First-principles data

compound & space group & system & method & remark & result & observed \\
\hline
rutile TiO2 & P42/mnm & under -1.2% of biaxial strain in the (001) plane & DFT-HSE06 & - & calculated largest gap near EF 3.333 eV; calculated highest occupied to lowest unoccupied eigenvalue gap 3.333 eV & unstrained TiO2 (rutile, P42/mnm): band gap = 3.0 eV \\
SnGe3S2Se2 & Pm & - & PBE0@PBE & - & calculated largest gap near EF 2.034 eV; calculated highest occupied to lowest unoccupied eigenvalue gap 2.034 eV & - \\
Ga2SeS & - & neutral Ga-on-Se antisite in a sheet, 32-atom cell & DFT-HSE06 & doubtful & calculated largest gap near EF 0.735 eV; calculated highest occupied to lowest unoccupied eigenvalue gap 0.735 eV; total spin magnetic moment of the cell 1 μ_B & - \\
WS2 & P6_3/mmc & I_S defect, 1 in 16 & DFT-PBE & - & calculated largest gap near EF 0.553 eV; calculated highest occupied to lowest unoccupied eigenvalue gap 0.000 eV & undoped WS2 (P63/mmc): band gap = 1.4 eV (bulk, indirect) \\
zinc-blende GaN & - & - & PBE0@PBE & - & calculated largest gap near EF 3.387 eV; calculated highest occupied to lowest unoccupied eigenvalue gap 3.387 eV & band gap = 3.23 eV (zincblende, direct, modulated photoreflectance) \\
TiSiO4 & F-43m & V_Ti^{0} defect, 24-atom cell & PBE0 & doubtful & calculated largest gap near EF 3.875 eV & - \\
L-SbOF & - & V_Sb^{0} defect, 24-atom cell & PBE+D3(BJ) & - & calculated largest gap near EF 1.195 eV; calculated highest occupied to lowest unoccupied eigenvalue gap 0.452 eV & - \\
MgZnSiO4 & I2_12_12_1 & Cd_Zn defect, 1 in 4 & HSE06@PBE & - & calculated largest gap near EF 4.979 eV; calculated highest occupied to lowest unoccupied eigenvalue gap 4.979 eV & - \\
Ga4AlPAs4 & Cm & - & DFT-PBE & - & calculated largest gap near EF 0.536 eV; calculated highest occupied to lowest unoccupied eigenvalue gap 0.536 eV & - \\
Sn2Si3Ge5 & Cm & - & DFT-HSE06 & - & calculated largest gap near EF 0.997 eV; calculated highest occupied to lowest unoccupied eigenvalue gap 0.997 eV & - \\
α-LiAlO2 & - & - & HSE06@PBE & - & calculated largest gap near EF 8.706 eV; calculated highest occupied to lowest unoccupied eigenvalue gap 8.706 eV & - \\
Cd3S2Se & P3m1 & Cd_i^{0} defect, 24-atom cell & LAK & - & calculated largest gap near EF 1.007 eV; calculated highest occupied to lowest unoccupied eigenvalue gap 0.000 eV & - \\